First-principles data

Cl3 Er1 Ho1 N1 [C2/m, monoclinic] by r2SCAN+rVV10 (remark: 4f levels left out) -> E above hull 1 meV/atom, density 5.81 g/cm^3
Ag4Au [C2/m] by r2SCAN -> C44 39.7 GPa, C55 31.7 GPa, C66 21.4 GPa, C15 4.1 GPa, C25 10.7 GPa, C35 -15.9 GPa
Ag2 F6 Na1 Ni1 [P21/c, monoclinic] by r2SCAN+U -> μ_0M 0.27 T, electron spin polarisation at ε_F -100 %
Ca1 Ga2 Mg6 [P4/mmm, tetragonal] by r2SCAN -> real part of the dielectric function at 633 nm -21, optical dielectric constant (imaginary part, 633 nm) 21
Ag2Zn7Al2 [C2/m] by r2SCAN -> volume-normalised absorption cross-section of a small spherical particle in water over 400–700 nm 7.1 μm²/μm³, volume-normalised absorption cross-section of a small spherical particle in water over 700–1350 nm 2.4 μm²/μm³
Ga2 Pt8 Si1 [C2/m, monoclinic] by r2SCAN -> Im ε_inter at ħω = 3 eV 14, Im ε_inter at ħω = 5 eV 7.5
Mg2ZnIrO6 [R3] by r2SCAN -> elastic shear modulus 55.9 GPa, modulus of elasticity 149 GPa, Poisson's ratio σ 0.33, density 6.36 g/cm^3, bulk modulus 146 GPa, elastic anisotropy index Aᵁ 1.3
Ag1 Ba2 Si3 [Fddd, orthorhombic] by r2SCAN -> occupation n_5p per Ba atom 6.0, occupied Ba 5p band center relative to the valence band maximum -13.63 eV, occupation n_4d per Ag atom 9.8, occupied Ag 4d band center relative to the valence band maximum -5.19 eV, occupation n_3p per Si atom 3.5, occupied Si 3p band center relative to the valence band maximum -2.57 eV
Mo1 Rh2 W1 [I4/mmm, tetragonal] by r2SCAN -> compression modulus 304 GPa
Ca2 Pd1 Sb1 [P21/m, monoclinic] by r2SCAN+rVV10 -> total magnetic moment per atom 0.09 μB/atom
Al24 La4 Pt9 [P-1, triclinic] by r2SCAN -> DOS at the Fermi level 0.20 per eV per atom
Au2 Pd1 Sn1 [I-4m2, tetragonal] by HSE06 -> calculated energy band gap 0.00 eV
Ac1 F8 Mn2 Na1 [I-4, tetragonal] by r2SCAN+U -> electric field gradient V_zz at Na 0.046 ×10²¹ V/m², quadrupole asymmetry parameter for sodium 0.00, unsigned quadrupole coupling constant (QCC) of Na 0.117 MHz, highest Na NQR frequency 0.058 MHz, electric field gradient V_zz at Ac -0.53 ×10²¹ V/m², quadrupole asymmetry parameter for actinium 0.00
In1 Mg3 Y2 [Fmmm, orthorhombic] by r2SCAN -> μ_0M 0.050 T, electron spin polarisation at ε_F 7 %
Nb1 Ru1 Ta1 V1 [P4mm, tetragonal] by r2SCAN -> plasma energy ħω_p 5.08 eV, √⟨v_F²⟩ 5.82 ×10⁵ m/s, ρλ 11.6 ×10⁻¹⁶ Ω m², lowest plasma frequency ω_p 4.32 eV, plasma frequency along the direction where it is highest 5.43 eV, best-axis ρλ 10.2 ×10⁻¹⁶ Ω m²
Fe5 O16 P4 [P-1, triclinic] by r2SCAN+U -> C24 18.3 GPa, C25 7.6 GPa, C26 0.0 GPa, C34 25.5 GPa, C35 -2.0 GPa, C36 6.4 GPa